Computed values

DFT (PBEsol) predicts that Zn_Ta at the 1/2⟨111⟩ screw dislocation in tantalum in Im-3m (Burgers vector 1/2⟨111⟩, line along ⟨111⟩, one defect per 8.5 Å of line) (remark: the same calculation in r2SCAN missed its lab check) has a defect–dislocation interaction energy, with attraction counted as positive of 0.28 eV.